Q: What does rev-vdW-DF2 give for a 2D form of Ca₂SCl₂ in #166 (number of layers: 2)?
A: The ionization energy is 7.22 eV.

Q: What does PBEsol give for the (100) surface of YTaN2O in Pnma (5.7 Å film)?
A: The ionization energy is 4.81 eV.

Task: estimate the PBEsol result for BaAlSnH(112̄0) surface in #156 (4.6 Å slab).
Answer: ionization energy 3.69 eV

Task: estimate the PBEsol result for the (010) surface of Al2GaPAs2 in Imm2 (17.8 Å film).
Answer: ionization energy 5.27 eV

Q: What does PBEsol+D3 give for a 2D form of InSiS₃?
A: The ionization energy is 5.74 eV.

Q: What does SCAN give for AgZnGaTe₃(010) surface in #8 (10.8 Å slab)?
A: The ionization energy is 5.29 eV.

Task: estimate the N12-SX result for a (100) thin film of RbMgAgTe₂ (thickness ~9 Å, S replacing the outermost Te atoms).
Answer: ionization energy 4.15 eV

Task: estimate the r2SCAN result for SrTaF₇(010) surface in #11 (3.6 Å slab).
Answer: ionization energy 9.20 eV

Q: What does r²SCAN+SOC give for Li₃Ba₂NbN₄(001) surface in #15 (4.8 Å slab)?
A: The ionization energy is 2.47 eV.

Q: What does HSE06 give for the (11-20) surface of YTlGeBr6 in P312 (14.4 Å film)?
A: The ionization energy is 7.08 eV.

Q: What does BEEF-vdW give for Na₂HgF₄(010) surface in #12 (5.1 Å slab)?
A: The ionization energy is 5.92 eV.

Q: What does LDA give for RbK₂P(110) surface in #225 (11.2 Å slab)?
A: The ionization energy is 2.62 eV.

Task: estimate the HSE06 result for RbNaPb₂As₂(112̄0) surface in #156 (4.3 Å slab).
Answer: ionization energy 3.10 eV

Q: What does PBEsol+SOC give for fergusonite gadolinium niobate(010) surface (5.5 Å slab)?
A: The ionization energy is 7.03 eV.

Q: What does PBEsol give for the (101) surface of ZrGeO4 in I41/a (4.4 Å film)?
A: The ionization energy is 7.06 eV.

Q: What does r2SCAN give for the (010) surface of VO2 in P-1 (5.0 Å film)?
A: The ionization energy is 5.24 eV.

Q: What does r²SCAN+rVV10 give for a 2D form of In₂TeSe in #164 (number of layers: 2)?
A: The ionization energy is 5.76 eV.

Task: estimate the PBEsol result for CdHgZn₂Te₄(010) surface in #8 (6.6 Å slab).
Answer: ionization energy 5.33 eV

Task: estimate the vdW-DF-C09 result for a 2D form of MoReS₄ in #8 (number of layers: 2).
Answer: ionization energy 4.87 eV

Q: What does PBEsol give for a (112̄0) thin film of potassium hexafluoroiridate(V) (film thickness ~8 Å, plane indexed on the ordered lattice, Br replacing the outermost F atoms)?
A: The ionization energy is 5.86 eV.

Task: estimate the HSE06 result for the (11-20) surface of PbSe in P63/mmc (4.2 Å film).
Answer: ionization energy 5.21 eV

Q: What does HISS give for CaZnPH(112̄0) surface in #186 (9.9 Å slab)?
A: The ionization energy is 4.79 eV.

Q: What does HSE06 give for the (010) surface of Ag2TeS2Se in Cmc21 (12.6 Å film)?
A: The ionization energy is 6.17 eV.

Task: estimate the r²SCAN+SOC result for Ga₂AlNAs₂(010) surface in #8 (5.6 Å slab).
Answer: ionization energy 5.41 eV